First-principles data

[r2SCAN+U shifted to the HSE06 gap] Li2CaMoF8 (I-4): index of refraction at 589 nm for light polarized perpendicular to the c-axis = 1.61, RI at 589 nm (along c) = 1.62
[r2SCAN+U+rVV10 shifted to the HSE06 gap] Cr3TeI7 (No. 156): index of refraction at 589 nm for light polarized perpendicular to the c-axis = 3.29, RI at 589 nm (along c) = 3.36
[r2SCAN+rVV10 shifted to the HSE06 gap] Nb3TeI7 (No. 156): index of refraction at 589 nm for light polarized perpendicular to the c-axis = 3.53, RI at 589 nm (along c) = 2.73
[r2SCAN+U shifted to the HSE06 gap] CaYMo2O6 (No. 6): refractive index at 589 nm at 10° to the c axis = 1.98, refractive index n along [010] at λ = 589 nm = 2.23, index of refraction at 589 nm approximately perpendicular to the bc-plane = 2.66
[r2SCAN+U+rVV10 shifted to the HSE06 gap] RbNaFe2Br8 (No. 12): refractive index at 589 nm for light polarized at 8° to a = 1.90, refractive index at 589 nm for light polarized at 3° to b = 1.91, RI at 589 nm (close to the ab-plane normal) = 1.95
[r2SCAN+U+rVV10 shifted to the HSE06 gap] Rb2MnI4 (No. 11): refractive index n along [010] at λ = 589 nm = 1.87, index of refraction at 589 nm approximately perpendicular to the bc-plane = 1.88, refractive index at 589 nm at 6° to the c axis = 1.88
[r2SCAN shifted to the HSE06 gap + spin-orbit coupling] Pb(SH)Br (C2/m): index of refraction at 589 nm approximately perpendicular to the bc-plane = 2.58, refractive index at 589 nm at 5° to the c axis = 2.59, refractive index n along [010] at λ = 589 nm = 2.70
[r2SCAN shifted to the HSE06 gap] RbAg2PO4 (No. 121): index of refraction at 589 nm for light polarized perpendicular to the c-axis = 1.82, RI at 589 nm (along c) = 1.81